First-principles data

At the r²SCAN level, YGa3 [P6_3/mmc] shows an electrons per atom (filled shells, Y 4d) of 2.3, a band centre from the Fermi level (filled shells, Y 4d) of -2.50 eV, an electrons per atom (filled shells, Ga 4s) of 1.1, a band centre from the Fermi level (filled shells, Ga 4s) of -6.21 eV, an electrons per atom (filled shells, Ga 4p) of 2.0 and a band centre from the Fermi level (filled shells, Ga 4p) of -3.54 eV.
According to r2SCAN+U+rVV10 shifted to the HSE06 gap, TiBrCl [Pmn2_1] has a refractive index at 589 nm (along a) of 2.04, a refractive index at 589 nm (along b) of 2.07 and a refractive index at 589 nm (along c) of 1.89.
According to r2SCAN+rVV10, defect chalcopyrite HgIn2Te4 [I-4] has a bulk modulus of 29 GPa. Measurements on HgIn2Te4 (defect stannite, I-42m) find a bulk modulus of 29.9 GPa (single crystal, 77 K, ultrasonic).
According to r²SCAN, Nd5Co19B6 [P6/mmm] has an electrons per atom (filled shells, Nd 5d) of 2.5, a band centre from the Fermi level (filled shells, Nd 5d) of -2.85 eV, an electrons per atom (filled shells, Co 3d) of 7.8, a band centre from the Fermi level (filled shells, Co 3d) of -2.36 eV, an electrons per atom (filled shells, B 2p) of 2.6 and a band centre from the Fermi level (filled shells, B 2p) of -3.92 eV.
At the r2SCAN+rVV10 level, SnGeTe3 [P-31m] shows a shear modulus of 11.8 GPa, a Young's modulus of 31.2 GPa, a Poisson ratio of 0.32, a density of 6.00 g/cm³, a hydrostatic bulk modulus of 26.6 GPa and a universal anisotropy index of 1.9.
At the HSE level, Li4SnSe4 [Pnma] shows a calculated least direct gap of 2.69 eV, a calculated band gap with spin-orbit coupling of 2.52 eV and a calculated least direct gap with spin-orbit coupling of 2.58 eV.
At the r²SCAN level, NbCu3 [Pmmn] shows an interband ε2 (3 eV) of 14 and an interband ε2 (5 eV) of 11.
According to r²SCAN, NaTlSrF6 [P-31c] has an energy above hull of 52 meV/atom, a cohesive energy of 4.09 eV/atom, a density of 4.79 g/cm³ and a formation energy with spin-orbit coupling of -2.940 eV/atom.